Fe14CoNi [Cmmm] | EAM (force field) | B0 170 GPa
Ga7P4As3 [R3] | GFN1-xTB (tight binding) | B0 64 GPa
Ca2PbBr6 [P-3m1] | SevenNet-0 (machine-learned potential) | B0 32 GPa
WVO4 [Pnc2] | SevenNet-0 (machine-learned potential) | B0 169 GPa